crystal, case, method, remark, result
bare m-HfO2(-111) surface, "surface Hf atom (bonded to 6 O and H; 1.4 Å below the adsorbate-free surface's top heavy atom) beside intact adsorbed SiH3(NiPr2), coverage 0.76 × 10¹⁴ cm⁻²", r²SCAN+rVV10, "at best metastable, as a reacted form is lower", shortest bond length Hf-O 2.09 Å; longest bond length Hf-O 2.15 Å; bond length Hf-H 2.16 Å
a-InGaZnO4 with 6.9 surface OH sites per nm², "band of the bend of OH bonded to Al, Ga and In (the higher in wavenumber of 2 such; one mode per cell) at the reacting site after the step O-H* + O-AlMe2* → (O)2AlMe* + CH4 (earlier: AlMe3 monomer binds at O-H and loses Me as CH4), slab model with a cell area of 1.2 nm²", PBEsol, "such values missed their lab check in r2SCAN+rVV10; one small patch, and a learned potential made the glass; another conformer than in r2SCAN+rVV10; the product may have lower forms", harmonic wavenumber 1152 cm-1